According to SevenNet-l3i5 (machine-learned potential), Lu4HfZrN6 [C2/m] has a heat of formation of -1.87 eV/atom.

At the PBEsol level, tetragonal Cl8InK2Tl [I-4, #82] shows a volume per atom of 29.9 Å³/atom.

According to AM05, tetragonal Co2HfSi2 [I4/mmm, #139] has a volume per atom of 12.9 Å³/atom.

According to r2SCAN, orthorhombic lithium tetrafluoroborate (LiBF4) [Cmcm, #63] has a lowest optical phonon frequency at Γ (imaginary shown as negative) of 61.32 cm^-1.

At the rev-vdW-DF2 level, monoclinic AsBa2SbZn [P21/m, #11] shows a calculated bandgap of 0.26 eV.

According to PBEsol, trigonal GaIn2Te3 [P-3m1, #164] ((0001) plane strained biaxially by +2%) has an intrinsic resistivity at 300 K of 26.2 uOhm cm.

According to PBEsol, Hf4RhCd [P4/mmm] (remark: without LO-TO splitting) has a top zone-centre optical mode of 173 cm^-1.

At the PBEsol level, trigonal CHf2N4 [P-3m1, #164] shows a calculated bandgap of 2.45 eV.

According to optPBE-vdW, monoclinic GePdS4 [P2/m, #10] (P = 4 GPa) (remark: without LO-TO splitting) has a top zone-centre optical mode of 347 cm^-1.

At the PBEsol level, orthorhombic disilicon dinitride oxide (Si2N2O) [Cmc21, #36] (+2.25% shear deformation between [001] and [100]) (remark: without LO-TO splitting) shows a top zone-centre optical mode of 1053 cm^-1.

According to HSE06+BSE, tetragonal Al2GaN4Sc [P-42m, #111] (-3% uniaxial deformation along [001]) has a refractive index at 589 nm including excitonic effects of 2.426.

At the HSE06 level, monoclinic Au2CdSe2SiTe2 [C2, #5] shows a calculated smallest valence-to-conduction band gap at the same k-point of 1.368 eV.

At the PBEsol level, orthorhombic I3In2Na [Immm, #71] ((010) plane strained biaxially by -3%) shows a volume per atom of 35.6 Å³/atom.

According to PET-OMAD-S (machine-learned potential), orthorhombic AsCaMgSbSr [Cmc21, #36] has a heat of formation of -1.02 eV/atom.

According to SCAN, cubic SnTe4Zn3 [P-43m, #215] has an average DOS within approximately ±0.2 eV of the Fermi level of 0.157 states/eV per atom.

According to PET-OMAD-S+D3(BJ) (machine-learned potential), orthorhombic HRhS2 [Pmn21, #31] ((010) plane strained biaxially by -1%) has a volume per atom of 14.4 Å³/atom.

At the r2SCAN level, monoclinic CdGeO4SnZn [Pm, #6] shows a lattice parameter a of 4.756 angstrom, a lattice parameter b of 3.172 angstrom, a c-axis lattice parameter of 7.709 angstrom, a mass per unit volume of 6.187 g/cm^3, a mean nearest-neighbour distance of 2.002 angstrom and a lattice parameter β (conventional cell) of 91.42 °.

According to HSE06, rhombohedral AlIn3Mg2Se8 [R-3m, #166] has a calculated bandgap of 1.87 eV.

At the PBEsol level, Ga3B2P3Sb2 [R3m] shows a lowest optical phonon frequency at Γ (imaginary shown as negative) of 35.99 cm^-1.

At the PBEsol level, rhombohedral As2BrCa4I [R-3m, #166] (in the Sr4As2BrI lattice) shows a calculated smallest valence-to-conduction band gap at the same k-point of 1.623 eV.

According to PET-OMat-S (machine-learned potential), orthorhombic CN2Nb2Zr [Imm2, #44] has a polycrystalline shear modulus in the Voigt-Reuss-Hill approximation of 138.0 GPa, a Young's modulus (Voigt–Reuss–Hill average) of 353.0 GPa, a ν (Hill average) of 0.279, a speed of sound (longitudinal, polycrystalline) of 7.713 km/s, an isotropic aggregate VS of 4.274 km/s and a Debye characteristic temperature from elastic data of 626.0 K.

At the HSE06 level, orthorhombic Mg2OS [Cmmm, #65] (+1.8% shear deformation between [010] and [100]) shows a calculated bandgap of 3.33 eV.

According to PBEsol, tetragonal TiW3 [P4/mmm, #123] has an average DOS within approximately ±0.2 eV of the Fermi level of 0.691 states/eV per atom, an avg. Fermi velocity vF of 6.053 10⁵ m/s, an unscreened plasma energy averaged over polarisation directions of 7.207 eV, an intraband plasma energy for polarisation parallel to the basal plane of 7.340 eV, a ħω_p,c of 6.931 eV and a product of resistivity and electron mean free path, averaged over directions of 6.938 10⁻¹⁶ Ω m².

At the HSE06 level, Al3B2As5 [R3m] (+2.4% biaxial strain in the (10-10) plane, other dimensions held) shows a mean nearest-neighbour distance of 2.266 angstrom, a shortest center-to-vertex distance in the B coordination polyhedron of 2.094 angstrom and a longest center-to-vertex distance in the B coordination polyhedron of 2.311 angstrom.